First-principles data

- bare W(110), surface W atom (bonded to 10 W, and to C of the adsorbate; level with the adsorbate-free surface's top heavy atom; one of 2 alike) beside reacted HfCp2Me2 (split into C10H10Hf (on W) and 2 × CH3 (on W)), coverage 0.88 per nm²: r2SCAN ΔSCF on r2SCAN+rVV10 geometries (remark: its lab check passed, but had no case like this; other products may be lower) W 4f7/2 core-electron binding energy (CEBE) from EF on a scale anchored to one measured line 31.15 eV, XPS chemical shift of W 4f7/2 from the substrate component -0.24 eV, initial-state part of BE(W 4f7/2) − BE(substrate W 4f7/2) -0.12 eV, core-hole screening contribution to the W 4f7/2 BE shift relative to the substrate signal -0.12 eV